Crystal  Space group  System  Method  Remark  Result
beta-gallium(III) oxide  C2/m  Ga-site vacancy next to O-site F, mean bond lengths 1.84 Å to the 4 O neighbours of the Ga site and 1.91 Å to the 3 Ga neighbours of the O site, net magnetization 3 μB at charge +1 and 2 μB at charge 0, metastable configuration of charge +1  HISS  the carrier changes its orbital on the way; such barriers missed their lab check, and real ones can be far lower  activation barrier for capture of an electron at charge +1, Marcus model 1.31 eV
Rh(100) slab with adsorbed Al(acac)(CH₃)₂  -  acac: acetylacetonate  detailed balance with unit sticking on optB88-vdW//rev-vdW-DF2  the same calculation in rev-vdW-DF2 missed its lab check on binding energies  log10(kd/s⁻¹) for desorption at 200 °C -5.3; log10(kd/s⁻¹) for desorption at 300 °C -0.8; log10(kd/s⁻¹) for desorption at 400 °C 2.4
otherwise unpassivated Al0.5Ga0.5N(10-10) surface  -  reaction CH3* + H* → CH4(g) (recombinative desorption) at two bonded surface atoms (Ga-CH3 and N-H), periodic surface cell, 1.27 nm²  r²SCAN+rVV10  one random arrangement of the alloy  net charge of the reacting Ga atom from Bader analysis of the transition state 1.65 e; net charge of the reacting N atom from Bader analysis of the transition state -2.09 e; net charge of the reacting H atom from Bader analysis of the transition state 0.34 e; net charge of the reacting C atom from Bader analysis of the transition state -0.46 e
4H-silicon carbide  -  C-site vacancy next to Si-site Al, 4H polytype, charge -2, Cs symmetry, local vibrational mode: the highest of 3, mostly of atoms other than the defect's Al, in a phonon gap  PBEsol at r²SCAN's lattice  its lab check passed, but had no case like this  harmonic wavenumber ν̃ 689 1/cm
rhombohedral indium gallium zinc oxide  R3m  Ga-site Ag, ordered model, charge q = 0, n_def = 1×10²⁰ cm⁻³  r²SCAN + T-matrix and Boltzmann transport  this method missed its lab check; the real, disordered material conducts heat much less well  avg. phonon-defect scattering rate (ΔM only, f = 0.5 THz) 0.0018 ns⁻¹; avg. phonon-defect scattering rate (ΔM only, f = 1 THz) 0.030 ns⁻¹; avg. phonon-defect scattering rate (ΔM only, f = 1.5 THz) 0.19 ns⁻¹; avg. phonon-defect scattering rate (ΔM only, f = 2 THz) 0.53 ns⁻¹; avg. phonon-defect scattering rate (ΔM only, f = 3 THz) 1.1 ns⁻¹; avg. phonon-defect scattering rate (ΔM only, f = 4 THz) 12 ns⁻¹
adsorbate-free Al(111)  -  surface Al atom (bonded to 6 Al, and to C of the adsorbate; 0.6 Å above the adsorbate-free surface's top heavy atom) beside the adsorbed product of the step GaMe3 → GaMe2* + Me*, adsorbed at an areal density of 0.91/nm²  r²SCAN ΔSCF on r²SCAN+rVV10 geometries  its lab check passed, but had no case like this; the product may have lower forms  EB(Al 2p3/2) (EF = 0, calibrated to one experimental line) 72.56 eV; ΔEB(Al 2p3/2) relative to the substrate line -0.09 eV; initial-state term of ΔEB(Al 2p3/2) relative to the substrate line -0.18 eV; Al 2p3/2 XPS shift due to final-state effects, measured from the substrate's own peak 0.09 eV
the reaction Al(CH3)3* → Al(CH3)2* + CH3* on Al/Co-terminated CoAl(110) precovered with 6.6 CH3 per nm²  -  0.91 nm² cell  harmonic transition-state theory on RPBE//rev-vdW-DF2  the layer rearranges into a higher form than its reference, and a lower one may exist; an adsorbed state may be short-lived; only an estimate, as no saddle converged; DFT didn't follow the whole path  lg(k_rev/s⁻¹) at 300 °C, site-normalised, unit coverages -5.3
tetragonal N5Ta4  I4/m  N-site Cd, most stable of the symmetry-inequivalent sites, chemical-potential limits from the pure elements or the onset of spontaneous vacancies, other compounds neglected  r2SCAN  not checked against measurements  heat of solution of bulk cadmium at the Ta-rich limit 3.49 eV; heat of solution of bulk cadmium at the N-rich limit 5.05 eV